DFT results

We ran PBEsol on the (11-20) surface of Cs2HF [R-3m] (6.5 Å film) and found that its surface energy is 0.25 J/m². When a two-dimensional (2D) nanosheet of GaO3Sc [No. 156] (4 monolayers) is calculated with r²SCAN+rVV10 (remark: doubtful: the k-mesh, or the interpolation on it, may be too coarse), the work function φ is 4.08 eV. We ran r²SCAN+rVV10 on Bi replacing Si (Bi_Si) (site 2 of 2) in palladium silicide (Pd2Si) [No. 157] (1 in every 9 substituted) (remark: doubtful: it includes the strain energy of another functional's geometry) and found that its substitutional energy is 3.02 eV. We ran rev-vdW-DF2 on Nb replacing Ta (Nb_Ta) (next to 6 Te) in SeTaTe [No. 187] (1 in every 8 substituted) and found that its substitutional energy is -0.42 eV.